Task: estimate the GGA-PBEsol result for K₃Au₃Sb₂ (space group R3̄m).
Answer: density 6.75 g/cm³

Q: What does AFQMC on cohesion (against r2SCAN) give for Rb2NaInF6 (space group Fm-3m)?
A: The correction by AFQMC to the cohesive energy is 0.01 eV per atom.

Task: estimate the r2SCAN+rVV10 result for CsSb₅Te₈ (space group C2/m).
Answer: formation energy -0.3 eV/atom

Q: What does r²SCAN give for InGa₂AlO₆ (space group P1̄)?
A: The bulk modulus is 167 GPa.

Q: What does r²SCAN give for Ba2SeO5 (space group I4mm)?
A: The electronic permittivity by r2SCAN is 3.18.

Q: What does r²SCAN give for La₂Fe₂Co₁₅ (space group R3̄m)?
A: The formation energy is 0.0 eV/atom.

Q: What does r²SCAN give for SnVO₄ (space group I4₁md)?
A: The density is 5.90 g/cm³, the energy above competing phases is 49 meV/atom and the cohesive energy is 5.39 eV/atom.

Q: What does r2SCAN+rVV10 give for HgCdSeS (space group R3m)?
A: The net magnetic moment is 0.0 μB/atom.

Q: What does r²SCAN give for La₄NiRh₃ (space group Pmm2)?
A: The density is 8.17 g/cm³, the energy above competing phases is 20 meV/atom, the cohesive energy is 5.25 eV/atom and the states at Fermi level is 0.42 per eV per atom.

Q: What does r2SCAN+rVV10 give for MnCr2O8 (space group P-3)?
A: The volume is 13 Å³/atom.

Q: What does r2SCAN+DMFT at 600 K, paramagnetic give for Cs₄Ni₃F₁₀ (space group Cmce)?
A: The largest instantaneous local moment along one axis by DMFT is 1.95 μB, the paramagnet's largest lasting local moment along one axis by DMFT is 1.94 μB and the gap of the paramagnet by DMFT is 7.29 eV.

Task: estimate the HSE result for CdInAsS (space group R3m).
Answer: computed band gap 0.9 eV